Relaxed structures from a DFT study of C on Al's site next to C on O's site in Al2O3 (R-3c)

They can include metastable forms and reference structures, such as a clean host or a free molecule. Learned potentials proposed many of the starting structures, and made any amorphous part.

A periodic cell (Al75C2O113, net moment 1 μB), relaxed in HSE06:
190
Lattice="4.7529 10.9763 -4.3267 7.1293 -9.6043 -4.3267 -11.8822 -1.372 -4.3267" pbc="T T T"
O -0.713 -1.484 -11.907
O 1.642 0.119 -11.903
O -0.933 1.363 -11.896
Al -0.002 -0.008 -11.063
Al 0.011 -2.744 -10.586
Al -2.395 1.336 -10.578
Al 2.372 1.372 -10.579
O 5.47 -1.247 -9.763
O 5.447 1.295 -9.787
O -1.72 -5.321 -9.721
O 0.92 -4.115 -9.734
O -3.955 -3.892 -9.663
O -1.639 -2.861 -9.723
O 3.11 -2.862 -9.731
O -4.033 -1.567 -9.706
O 0.731 -1.264 -9.729
O -1.469 -0.028 -9.732
O 3.282 0.004 -9.737
O -4.035 1.159 -9.718
O 0.717 1.255 -9.739
O -1.664 2.831 -9.736
O 3.092 2.863 -9.742
O -3.839 4.092 -9.738
O 0.914 4.115 -9.744
O -1.662 5.362 -9.726
Al -0.006 -5.476 -8.896
Al 2.388 -1.376 -8.889
Al -4.756 2.73 -8.896
Al -0.009 2.738 -8.897
Al 4.744 2.745 -8.903
Al -2.385 6.856 -8.879
Al -4.798 -5.508 -8.84
Al -2.314 -1.4 -8.848
Al 7.131 -1.383 -8.731
Al -4.766 -8.241 -8.414
Al -2.326 -4.105 -8.368
Al 2.388 -4.12 -8.407
Al -4.79 0.04 -8.353
Al 0.02 -0.001 -8.413
Al 4.756 0.004 -8.443
Al 9.508 -0.01 -8.443
Al -2.381 4.109 -8.404
Al 2.373 4.111 -8.415
Al -4.753 8.238 -8.41
O 6.354 -2.733 -7.747
O 8.678 -1.386 -7.696
O 6.367 -0.024 -7.706
O -0.936 -9.599 -7.58
O -3.118 -8.334 -7.574
O -5.491 -6.758 -7.558
O -0.741 -6.733 -7.58
O -3.316 -5.464 -7.592
O 1.455 -5.489 -7.571
O -0.704 -4.219 -7.559
O 4.03 -4.235 -7.568
O 1.666 -2.635 -7.563
O -0.907 -1.375 -7.56
O 3.847 -1.367 -7.562
O -3.115 -0.142 -7.595
O 1.659 -0.115 -7.567
O -5.504 1.503 -7.557
O -0.73 1.469 -7.575
O 4.019 1.493 -7.575
O -3.305 2.724 -7.583
O 1.454 2.735 -7.578
O 6.197 2.754 -7.568
O -5.476 4.005 -7.572
O -0.722 3.989 -7.588
O 4.02 4.008 -7.575
O 8.763 3.984 -7.56
O -7.836 5.603 -7.573
O -3.114 5.594 -7.582
O 1.652 5.591 -7.588
O -5.665 6.863 -7.573
O -0.928 6.854 -7.586
O -3.112 8.121 -7.58
O -5.508 -4.237 -7.533
O -3.088 -2.649 -7.53
O -5.665 -1.327 -7.503
O 8.767 1.454 -7.547
Al 4.868 -2.733 -6.806
Al 9.493 -2.664 -6.808
Al 7.072 1.31 -6.809
Al -7.139 -6.888 -6.714
Al -2.387 -6.854 -6.733
Al 2.377 -6.865 -6.732
Al -4.761 -2.742 -6.682
Al 0.03 -2.736 -6.71
Al -7.156 1.395 -6.708
Al -2.377 1.36 -6.733
Al 2.382 1.37 -6.733
Al -4.746 5.491 -6.73
Al 0.004 5.492 -6.74
Al 4.748 5.488 -6.733
Al -2.377 9.6 -6.73
Al 4.749 -5.481 -6.266
Al 0 2.739 -6.256
Al 4.754 2.74 -6.259
Al -9.529 2.781 -6.251
Al 2.372 -9.623 -6.234
Al -4.769 -5.488 -6.217
Al 0.006 -5.487 -6.246
Al -7.128 -1.359 -6.209
Al -2.374 -1.386 -6.218
Al 2.417 -1.379 -6.247
Al -4.76 2.751 -6.245
Al -2.357 6.864 -6.234
Al 2.367 6.87 -6.24
Al 7.127 6.853 -6.247
O -1.467 5.431 -5.478
O 3.15 8.354 -5.46
O 3.097 -8.124 -5.402
O 0.918 -6.855 -5.409
O 5.666 -6.853 -5.403
O -1.654 -5.595 -5.425
O 3.108 -5.599 -5.406
O 7.839 -5.562 -5.403
O -8.777 -4.005 -5.416
O -4.03 -4.007 -5.4
O 0.74 -4.002 -5.407
O 5.492 -3.995 -5.395
O -6.213 -2.742 -5.395
O -1.441 -2.748 -5.401
O 3.342 -2.727 -5.384
O -8.781 -1.474 -5.406
O -4.023 -1.484 -5.394
O 0.748 -1.484 -5.406
C 5.843 -1.425 -5.423
C 7.186 -1.375 -5.399
O -6.415 0.132 -5.392
O -1.649 0.105 -5.417
O 3.118 0.114 -5.397
O -8.602 1.399 -5.406
O -3.838 1.364 -5.424
O 0.925 1.369 -5.409
O 5.699 1.35 -5.392
O -1.652 2.617 -5.418
O 3.112 2.632 -5.4
O -6.418 2.65 -5.408
O -4.029 4.222 -5.409
O 0.74 4.209 -5.413
O 5.483 4.216 -5.406
O 3.303 5.491 -5.405
O 0.731 6.729 -5.446
O 5.487 6.744 -5.409
O 0.937 9.604 -5.433
Al 4.744 -8.237 -4.566
Al -2.373 -4.12 -4.557
Al 2.381 -4.116 -4.57
Al -9.511 0.013 -4.566
Al -4.756 0.007 -4.552
Al 0.005 -0.005 -4.569
Al -2.373 4.111 -4.579
Al 2.382 4.124 -4.565
Al 4.759 8.237 -4.577
Al 4.727 0.042 -4.504
Al 2.369 -6.862 -4.087
Al 4.712 -2.769 -4.053
Al -4.754 -2.743 -4.057
Al 0.003 -2.745 -4.075
Al -7.134 1.38 -4.073
Al -2.376 1.371 -4.088
Al 2.362 1.387 -4.084
Al 0.002 5.473 -4.133
Al 4.76 5.494 -4.087
O -0.916 -4.124 -3.253
O -3.096 -2.859 -3.259
O -5.484 -1.252 -3.255
O -0.724 -1.25 -3.256
O -3.296 0.006 -3.254
O -5.481 1.271 -3.252
O -0.726 1.262 -3.25
O -0.926 4.098 -3.259
O 1.645 -5.377 -3.246
O 3.826 -4.138 -3.232
O 1.657 -2.854 -3.244
O 4.035 -1.25 -3.234
O 1.46 0.008 -3.242
O 4.015 1.277 -3.23
O -3.108 2.849 -3.249
O 1.644 2.871 -3.24
O 3.823 4.137 -3.235
O 1.636 5.399 -3.223
Al -2.384 -1.373 -2.405
Al 2.373 -1.367 -2.396
Al -0.01 2.751 -2.41
Al -0.003 0.006 -1.926
O 0.929 -1.364 -1.086
O -1.643 -0.099 -1.082
O 0.723 1.5 -1.084

A periodic cell (Al75C2O113, charge -1), relaxed in HSE06:
190
Lattice="4.7529 10.9763 -4.3267 7.1293 -9.6043 -4.3267 -11.8822 -1.372 -4.3267" pbc="T T T"
O -0.732 -1.475 -11.901
O 1.648 0.113 -11.897
O -0.916 1.366 -11.905
Al -0.002 0.007 -11.055
Al 0.003 -2.732 -10.586
Al -2.388 1.384 -10.564
Al 2.38 1.371 -10.577
O -4.024 1.242 -9.771
O -1.602 2.866 -9.787
O -3.813 4.116 -9.766
O -1.657 -5.358 -9.732
O -3.835 -4.113 -9.737
O 0.947 -4.067 -9.719
O 3.108 -2.944 -9.713
O -1.645 -2.845 -9.733
O -4.014 -1.276 -9.741
O 0.73 -1.255 -9.732
O 5.467 -1.283 -9.734
O -1.452 0.007 -9.73
O 3.29 -0.021 -9.738
O 5.468 1.241 -9.717
O 0.735 1.263 -9.733
O 3.104 2.855 -9.734
O 0.929 4.125 -9.737
O -1.641 5.386 -9.735
Al -4.745 -5.491 -8.896
Al 0.007 -5.444 -8.909
Al -2.373 -1.362 -8.89
Al 2.374 -1.389 -8.896
Al 7.12 -1.379 -8.897
Al 4.746 2.742 -8.881
Al 0.003 2.751 -8.899
Al -2.386 6.851 -8.89
Al -4.756 2.737 -8.72
Al -4.755 -0.015 -8.455
Al -4.746 -8.233 -8.403
Al -2.379 -4.106 -8.415
Al 2.343 -4.092 -8.362
Al 0.002 0.014 -8.408
Al 4.748 -0.004 -8.408
Al 9.503 -0.005 -8.415
Al -2.377 4.11 -8.443
Al 2.377 4.121 -8.413
Al -4.761 8.23 -8.412
O -5.526 1.383 -7.74
O -3.208 2.741 -7.699
O -5.509 4.11 -7.73
O -0.919 -9.611 -7.563
O -3.101 -8.342 -7.565
O -5.477 -6.74 -7.582
O -0.724 -6.735 -7.551
O -3.294 -5.48 -7.57
O 4.019 -4.251 -7.584
O -5.478 -4.229 -7.577
O -0.73 -4.206 -7.571
O -3.105 -2.621 -7.569
O 1.634 -2.61 -7.556
O 6.398 -2.647 -7.576
O -5.674 -1.403 -7.597
O 3.827 -1.385 -7.579
O 8.582 -1.381 -7.579
O -0.928 -1.35 -7.561
O -3.119 -0.092 -7.551
O 1.651 -0.106 -7.569
O 6.408 -0.126 -7.585
O -0.722 1.491 -7.566
O 4.014 1.48 -7.578
O 8.783 1.474 -7.584
O 1.46 2.748 -7.57
O 6.202 2.739 -7.583
O -0.716 4.007 -7.58
O 4.016 4.005 -7.577
O 8.787 4 -7.582
O -7.865 5.612 -7.577
O 1.642 5.605 -7.574
O -0.931 6.849 -7.569
O -5.683 6.873 -7.571
O -3.115 8.104 -7.563
O 1.475 -5.425 -7.471
O -3.115 5.574 -7.545
Al -2.43 1.464 -6.783
Al -4.814 5.41 -6.786
Al -7.137 -6.861 -6.732
Al -2.369 -6.855 -6.729
Al 2.362 -6.862 -6.692
Al 4.751 -2.754 -6.733
Al -4.758 -2.741 -6.737
Al -0.022 -2.727 -6.715
Al 9.509 -2.748 -6.732
Al -6.973 1.386 -6.73
Al 2.381 1.378 -6.724
Al 7.133 1.377 -6.737
Al -0.003 5.479 -6.734
Al 4.753 5.484 -6.727
Al -2.383 9.589 -6.725
Al -4.752 -5.485 -6.254
Al -7.136 -1.382 -6.263
Al 7.127 -1.375 -6.255
Al -2.398 -1.335 -6.251
Al 0 2.741 -6.257
Al -2.394 6.828 -6.251
Al 2.371 6.859 -6.253
Al 2.361 -9.605 -6.222
Al 0.001 -5.479 -6.244
Al 4.753 -5.502 -6.221
Al 2.368 -1.364 -6.246
Al -9.457 2.731 -6.245
Al 4.771 2.748 -6.231
Al 7.123 6.838 -6.233
O 5.662 1.316 -5.477
O 5.443 6.785 -5.468
O 3.105 -8.126 -5.391
O 0.918 -6.858 -5.392
O 5.689 -6.863 -5.398
O -1.65 -5.588 -5.406
O 3.112 -5.602 -5.385
O 7.877 -5.6 -5.408
O -8.786 -4.013 -5.403
O -4.025 -3.993 -5.411
O 0.709 -3.983 -5.391
O 5.482 -4.01 -5.414
O -6.213 -2.759 -5.409
O 3.29 -2.751 -5.421
O -1.472 -2.718 -5.407
O -8.783 -1.496 -5.406
O -4.039 -1.455 -5.404
O 0.711 -1.463 -5.408
O 5.474 -1.498 -5.418
O -6.396 0.034 -5.393
O 3.1 0.106 -5.405
O -1.719 0.165 -5.393
O -8.564 1.373 -5.387
O 0.918 1.375 -5.405
O -3.96 1.593 -5.357
O -1.647 2.633 -5.394
O 3.108 2.626 -5.403
C -4.805 2.743 -5.365
O 0.729 4.222 -5.403
O 5.468 4.24 -5.435
O -1.471 5.459 -5.403
O 3.28 5.491 -5.408
O 0.716 6.743 -5.413
O 3.092 8.351 -5.414
O 0.916 9.602 -5.414
C -6.122 2.69 -5.35
O -4.07 3.948 -5.332
Al 4.756 -8.236 -4.555
Al -2.378 -4.105 -4.568
Al 2.369 -4.113 -4.556
Al -9.488 0.002 -4.566
Al -0.01 0.016 -4.568
Al 4.756 -0.001 -4.571
Al 2.388 4.111 -4.556
Al 4.748 8.229 -4.574
Al -4.8 -0.006 -4.528
Al -2.345 4.088 -4.526
Al 2.376 -6.86 -4.064
Al -4.766 -2.751 -4.089
Al -0.005 -2.738 -4.078
Al 4.753 -2.747 -4.089
Al -7.125 1.383 -4.099
Al 2.398 1.37 -4.07
Al 0.011 5.481 -4.086
Al 4.754 5.485 -4.105
Al -2.346 1.385 -4.048
O 1.645 -5.369 -3.254
O -0.937 -4.112 -3.252
O 3.834 -4.11 -3.254
O 1.648 -2.846 -3.254
O -0.739 -1.248 -3.252
O -3.308 0.015 -3.264
O -3.116 -2.85 -3.247
O -5.483 -1.282 -3.225
O 4.018 -1.273 -3.248
O 1.454 0 -3.242
O -5.493 1.218 -3.171
O 4.037 1.249 -3.236
O -0.712 1.269 -3.233
O -3.089 2.838 -3.194
O 1.661 2.852 -3.239
O -0.913 4.11 -3.233
O 3.848 4.116 -3.226
O 1.653 5.372 -3.245
Al -2.386 -1.366 -2.408
Al 2.373 -1.379 -2.402
Al 0.026 2.752 -2.385
Al 0.006 0.003 -1.919
O 0.913 -1.369 -1.084
O -1.653 -0.108 -1.094
O 0.739 1.484 -1.077

A periodic cell (Al75C2O113, charge -3), relaxed in HSE06:
190
Lattice="4.7529 10.9763 -4.3267 7.1293 -9.6043 -4.3267 -11.8822 -1.372 -4.3267" pbc="T T T"
O -0.746 -1.489 -11.883
O 1.63 0.091 -11.894
O -0.967 1.378 -11.859
Al 0.002 -0.001 -11.057
Al 2.38 1.362 -10.691
Al 0.002 -2.743 -10.571
Al -2.38 1.371 -10.563
O 3.3 -0.001 -9.763
O 0.727 1.26 -9.769
O 3.097 2.856 -9.772
O 0.914 4.121 -9.752
O -1.641 -5.352 -9.721
O -3.837 -4.108 -9.721
O 0.921 -4.118 -9.733
O 3.096 -2.855 -9.744
O -1.649 -2.85 -9.731
O -4.016 -1.263 -9.733
O 0.719 -1.269 -9.735
O 5.482 -1.264 -9.742
O -1.461 -0.007 -9.734
O -4.017 1.261 -9.729
O 5.49 1.259 -9.737
O -1.653 2.871 -9.744
O -3.832 4.121 -9.738
O -1.654 5.387 -9.738
Al -4.758 -5.491 -8.89
Al 0.016 -5.497 -8.887
Al -2.373 -1.365 -8.879
Al 7.112 -1.381 -8.879
Al 2.374 -1.349 -8.9
Al -4.748 2.741 -8.893
Al 0.016 2.735 -8.906
Al 4.732 2.733 -8.91
Al -2.39 6.87 -8.897
Al -4.763 -8.246 -8.373
Al -2.367 -4.114 -8.409
Al 2.378 -4.105 -8.417
Al -4.777 -0.024 -8.399
Al 0.018 0.013 -8.408
Al 4.731 0.01 -8.412
Al 9.493 -0.003 -8.405
Al -2.371 4.12 -8.42
Al 2.379 4.095 -8.419
Al -4.769 8.254 -8.415
O -0.893 -9.612 -7.567
O -3.104 -8.33 -7.603
O -5.492 -6.748 -7.563
O -3.295 -5.486 -7.574
O 1.469 -5.477 -7.567
O -5.477 -4.236 -7.569
O -0.719 -4.219 -7.57
O 4.018 -4.222 -7.57
O -3.082 -2.64 -7.563
O 1.643 -2.642 -7.577
O 6.404 -2.641 -7.568
O -5.597 -1.415 -7.552
O -0.918 -1.367 -7.57
O 3.841 -1.407 -7.629
O 8.573 -1.364 -7.558
O -3.104 -0.115 -7.567
O 1.653 -0.123 -7.602
O 6.393 -0.118 -7.569
O -5.439 1.503 -7.567
O -0.768 1.497 -7.638
O 4.039 1.494 -7.61
O 8.76 1.479 -7.565
O 6.224 2.744 -7.578
O -3.285 2.754 -7.572
O 1.44 2.753 -7.608
O -5.468 4.017 -7.582
O -0.737 4.02 -7.585
O 4.061 4.043 -7.648
O 8.76 4.01 -7.566
O -7.856 5.601 -7.564
O -3.105 5.598 -7.574
O 1.651 5.596 -7.579
O -5.676 6.854 -7.559
O -0.923 6.855 -7.572
O -3.105 8.109 -7.572
O -0.7 -6.726 -7.546
Al -7.142 -6.854 -6.732
Al -2.373 -6.869 -6.741
Al 2.379 -6.855 -6.729
Al -4.729 -2.755 -6.727
Al 0.004 -2.737 -6.718
Al 4.75 -2.726 -6.73
Al 9.5 -2.727 -6.726
Al -7.096 1.384 -6.731
Al -2.361 1.368 -6.734
Al 7.121 1.366 -6.717
Al -4.752 5.492 -6.732
Al -0.001 5.487 -6.729
Al 4.752 5.487 -6.742
Al -2.384 9.606 -6.736
Al 2.379 1.38 -6.542
Al -4.757 -5.491 -6.252
Al 4.727 -5.461 -6.252
Al 2.371 -1.365 -6.273
Al -7.084 -1.346 -6.276
Al -4.728 2.75 -6.252
Al 4.775 2.745 -6.292
Al -9.492 2.787 -6.255
Al 0.001 2.752 -6.28
Al -2.38 6.863 -6.251
Al 7.123 6.869 -6.252
Al 2.369 -9.602 -6.244
Al -0.002 -5.485 -6.244
Al -2.356 -1.36 -6.23
Al 7.106 -1.365 -6.227
Al 2.373 6.848 -6.243
O 0.823 1.372 -5.558
O 3.174 2.73 -5.586
O 3.135 0.042 -5.534
O 3.104 -8.12 -5.403
O 0.93 -6.864 -5.417
O 5.611 -6.832 -5.391
O -1.657 -5.593 -5.419
O 3.092 -5.592 -5.409
O 7.84 -5.606 -5.385
O -8.782 -4.017 -5.408
O -4.023 -4.013 -5.409
O 0.722 -4.01 -5.404
O 5.479 -3.996 -5.408
O -1.463 -2.755 -5.41
O 3.29 -2.755 -5.422
O -6.198 -2.748 -5.403
O -8.751 -1.53 -5.401
O -4.002 -1.493 -5.385
O 0.715 -1.497 -5.416
O 5.465 -1.472 -5.403
O -6.36 0.118 -5.358
O -1.635 0.117 -5.405
O -3.82 1.368 -5.406
O 5.691 1.376 -5.415
O -1.657 2.646 -5.423
O -6.339 2.66 -5.398
O -4.015 4.239 -5.412
O 5.504 4.238 -5.427
O 0.717 4.263 -5.447
O -1.464 5.495 -5.405
O 3.304 5.489 -5.416
O 5.476 6.747 -5.406
O 0.724 6.754 -5.403
O 3.079 8.321 -5.378
O 0.897 9.593 -5.402
O -8.47 1.514 -5.303
Al -9.545 0.044 -4.933
Al 2.419 4.021 -4.656
Al 4.741 -8.238 -4.553
Al -2.374 -4.123 -4.56
Al 2.368 -4.104 -4.563
Al -4.739 -0.005 -4.554
Al 0.135 0.09 -4.566
Al 4.597 0.1 -4.554
Al -2.371 4.116 -4.567
Al 4.742 8.221 -4.55
Al 2.368 -6.86 -4.089
Al -4.762 -2.749 -4.087
Al -0.014 -2.705 -4.073
Al 4.754 -2.706 -4.098
Al -7.115 1.36 -4.053
Al -2.371 1.351 -4.102
Al 0.029 5.468 -4.082
Al 4.755 5.485 -4.094
C 1.629 2.788 -3.351
O 3.837 -4.108 -3.252
O -3.113 2.855 -3.253
O 1.653 -5.378 -3.246
O -0.926 -4.114 -3.245
O -3.131 -2.88 -3.233
O 1.645 -2.884 -3.241
O -5.477 -1.271 -3.235
O -0.834 -1.325 -3.216
O 4.02 -1.258 -3.25
O 1.294 -0.193 -3.196
O -3.318 -0.005 -3.237
O -0.79 1.237 -3.226
O -5.468 1.267 -3.224
O 4.239 1.259 -3.184
O -0.947 4.123 -3.237
O 3.872 4.142 -3.237
O 1.653 5.408 -3.222
C 2.071 1.91 -2.593
Al -2.424 -1.395 -2.392
Al 2.367 -1.355 -2.429
Al -0.111 2.707 -2.355
Al -0.05 -0.087 -1.943
O -1.697 -0.137 -1.063
O 0.9 -1.408 -1.032
O 0.51 1.408 -0.951

A periodic cell (Al75C2O113, net moment 1 μB), relaxed in DD-r2SCAN (32.2% exact exchange):
190
Lattice="4.7188 10.8976 -4.2966 7.0782 -9.5354 -4.2966 -11.797 -1.3622 -4.2966" pbc="T T T"
O -0.707 -1.472 -11.822
O 1.631 0.117 -11.818
O -0.923 1.354 -11.812
Al -0.001 -0.007 -10.983
Al 0.012 -2.724 -10.511
Al -2.376 1.327 -10.504
Al 2.356 1.363 -10.505
O -1.705 -5.285 -9.651
O 0.914 -4.086 -9.664
O -1.625 -2.839 -9.653
O 3.089 -2.841 -9.662
O 0.728 -1.255 -9.66
O 5.433 -1.239 -9.693
O -1.456 -0.027 -9.662
O 3.259 0.004 -9.668
O 0.714 1.247 -9.669
O 5.41 1.286 -9.717
O -1.649 2.811 -9.666
O 3.072 2.842 -9.672
O -3.811 4.063 -9.668
O 0.908 4.086 -9.674
O -1.648 5.324 -9.657
O -3.921 -3.866 -9.597
O -3.998 -1.549 -9.641
O -4.003 1.152 -9.648
Al -4.761 -5.468 -8.778
Al -0.005 -5.437 -8.831
Al -2.295 -1.388 -8.785
Al 2.373 -1.366 -8.825
Al -4.72 2.71 -8.832
Al -0.006 2.718 -8.833
Al 4.712 2.725 -8.838
Al -2.366 6.807 -8.815
Al 7.081 -1.372 -8.669
Al -4.73 -8.182 -8.354
Al 0.021 -0.001 -8.353
Al 4.724 0.004 -8.383
Al 9.441 -0.01 -8.382
Al 2.358 4.082 -8.356
Al -4.718 8.179 -8.35
Al -2.308 -4.075 -8.309
Al 2.371 -4.091 -8.348
Al -4.754 0.039 -8.295
Al -2.362 4.08 -8.345
O 6.308 -2.715 -7.689
O 6.324 -0.021 -7.653
O 8.616 -1.376 -7.637
O -0.927 -9.53 -7.525
O -3.094 -8.273 -7.52
O -5.45 -6.71 -7.504
O -0.734 -6.685 -7.525
O 1.447 -5.45 -7.516
O -3.29 -5.424 -7.537
O -5.466 -4.207 -7.479
O -0.699 -4.188 -7.504
O 4 -4.205 -7.514
O -3.067 -2.629 -7.479
O 1.655 -2.617 -7.508
O -0.899 -1.365 -7.505
O 3.821 -1.358 -7.509
O -3.09 -0.139 -7.54
O 1.648 -0.114 -7.512
O 8.708 1.445 -7.494
O -5.463 1.492 -7.503
O -0.723 1.458 -7.521
O 3.991 1.481 -7.52
O -3.278 2.704 -7.528
O 1.446 2.715 -7.523
O 6.156 2.733 -7.513
O -5.436 3.977 -7.518
O -0.715 3.962 -7.533
O 3.992 3.979 -7.52
O 8.702 3.957 -7.506
O -7.78 5.562 -7.517
O -3.09 5.554 -7.528
O 1.642 5.55 -7.533
O -5.623 6.813 -7.518
O -0.919 6.805 -7.531
O -3.088 8.063 -7.525
O -5.622 -1.317 -7.449
Al 4.829 -2.716 -6.758
Al 9.424 -2.646 -6.755
Al 7.027 1.299 -6.757
Al -7.086 -6.839 -6.665
Al -2.368 -6.805 -6.683
Al 2.362 -6.816 -6.682
Al 0.031 -2.716 -6.661
Al -7.103 1.385 -6.658
Al -2.358 1.351 -6.683
Al 2.366 1.361 -6.683
Al 4.715 5.448 -6.683
Al -4.711 5.452 -6.68
Al 0.005 5.453 -6.69
Al -2.358 9.531 -6.681
Al -4.726 -2.722 -6.632
Al 2.356 -9.554 -6.189
Al -4.733 -5.449 -6.174
Al 0.008 -5.448 -6.202
Al 4.717 -5.441 -6.22
Al -2.356 -1.375 -6.175
Al 2.4 -1.369 -6.203
Al -7.075 -1.35 -6.164
Al -4.724 2.731 -6.201
Al 0.002 2.72 -6.211
Al 4.723 2.719 -6.214
Al -9.459 2.76 -6.206
Al -2.339 6.814 -6.19
Al 2.352 6.821 -6.196
Al 7.077 6.804 -6.202
O 3.077 -8.066 -5.362
O 0.912 -6.806 -5.369
O 5.627 -6.804 -5.364
O -1.64 -5.554 -5.384
O 3.088 -5.558 -5.366
O 7.785 -5.522 -5.364
O -8.712 -3.977 -5.376
O -3.998 -3.979 -5.361
O 0.737 -3.974 -5.367
O 5.455 -3.965 -5.357
O -6.167 -2.722 -5.355
O -1.431 -2.728 -5.362
O -8.716 -1.463 -5.366
O -3.992 -1.473 -5.355
O 0.745 -1.473 -5.367
C 5.806 -1.411 -5.384
C 7.139 -1.363 -5.365
O -6.367 0.131 -5.353
O -1.635 0.104 -5.377
O 3.097 0.113 -5.357
O 5.658 1.339 -5.352
O -8.539 1.388 -5.366
O -3.81 1.354 -5.384
O 0.919 1.36 -5.37
O -6.37 2.632 -5.369
O -1.638 2.599 -5.379
O 3.092 2.614 -5.361
O -3.998 4.191 -5.369
O 0.737 4.179 -5.374
O 5.446 4.185 -5.367
O -1.455 5.393 -5.437
O 3.28 5.452 -5.366
O 0.727 6.682 -5.406
O 5.45 6.696 -5.369
O 3.128 8.293 -5.419
O 0.931 9.534 -5.394
O 3.319 -2.707 -5.345
Al 4.712 -8.178 -4.532
Al -2.355 -4.091 -4.522
Al 2.366 -4.087 -4.535
Al -9.441 0.013 -4.532
Al -4.72 0.007 -4.517
Al 0.006 -0.005 -4.534
Al 4.692 0.045 -4.467
Al -2.354 4.081 -4.544
Al 2.366 4.095 -4.531
Al 4.726 8.177 -4.542
Al 2.353 -6.813 -4.057
Al -2.358 1.361 -4.058
Al 2.346 1.377 -4.054
Al 0.004 5.433 -4.103
Al 4.726 5.455 -4.057
Al 4.681 -2.75 -4.022
Al -4.718 -2.724 -4.027
Al 0.005 -2.725 -4.045
Al -7.081 1.37 -4.043
O 1.635 -5.34 -3.221
O -0.907 -4.094 -3.229
O 3.801 -4.108 -3.207
O -3.072 -2.837 -3.234
O 1.646 -2.833 -3.22
O -5.444 -1.243 -3.23
O -0.717 -1.243 -3.231
O 4.007 -1.242 -3.21
O -3.27 0.006 -3.229
O 1.451 0.007 -3.218
O -5.44 1.262 -3.227
O -0.719 1.253 -3.226
O 3.987 1.269 -3.205
O -3.085 2.828 -3.224
O 1.633 2.85 -3.216
O -0.917 4.069 -3.235
O 3.798 4.107 -3.21
O 1.626 5.36 -3.2
Al -2.365 -1.363 -2.386
Al 2.358 -1.357 -2.377
Al -0.008 2.731 -2.39
Al -0.001 0.006 -1.911
O 0.923 -1.354 -1.076
O -1.629 -0.098 -1.073
O 0.72 1.489 -1.075
